Computed values

Compound & Case & Theory & Remark & Oxygen 1s ionisation energy referred to the adsorbate-free surface's vacuum level after calibration against a single measured line [eV] & E$_{B}$(O 1s) − E$_{B}$(substrate O 1s) [eV] \\
\hline
surface-hydroxylated m-ZrO$_{2}$(-111) (4.5 OH_br/nm²) & surface O atom (bonded to Zr, and to Zr of the adsorbate; 0.4 Å above the adsorbate-free surface's top heavy atom) beside the adsorbed product of the step O-Zr(C5H5)(NMe2)2* + O3 → O-Zr(NMe2)2(C5H5O3)* (earlier: ZrCp(NMe2)3 binds at O-H and loses NMe2 as HNMe2), coverage = 0.75/nm2 & HSE06 ΔSCF on r2SCAN+rVV10 geometries & its lab check passed, but had no case like this; the product may have lower forms & 534.43 & -0.20 \\